LiCa₂Mg [Fm-3m] by PBE => mean density of states in a window of roughly ±0.4 eV centred on EF 0.921 states/eV per atom
KCu₄S₃ [P4/mmm] by r²SCAN (remark: doubtful) => mean density of states in a window of roughly ±0.4 eV centred on EF 0.402 states/eV per atom
Hf₂CN [P-3m1] by optB88-vdW => mean density of states in a window of roughly ±0.4 eV centred on EF 0.296 states/eV per atom
HfZr₄ [P-6m2] by WC => mean density of states in a window of roughly ±0.4 eV centred on EF 1.166 states/eV per atom